DFT results

[the RPA on a reaction (on r2SCAN's orbitals)] Co2C (dicobalt carbide) [Pnnm]: energy released on reaction with solid S (RPA) = 1.14 eV per S atom
[the RPA on a reaction (on r2SCAN's orbitals)] C15 ZrMo2 [Fd-3m]: energy released on reaction with solid S (RPA) = 3.29 eV per S atom
[the RPA on a reaction (on r2SCAN's orbitals)] A15 GeMo3: energy released on reaction with solid S (RPA) = 1.34 eV per S atom
[the RPA on a reaction (on r2SCAN's orbitals)] Co7Fe [Im-3m], reaction: uptake_S: energy released on reaction with solid S (RPA) = 0.96 eV per S atom
[the RPA on a reaction (on r2SCAN's orbitals)] MoPt [Pmma]: energy released on reaction with solid S (RPA) = 1.25 eV per S atom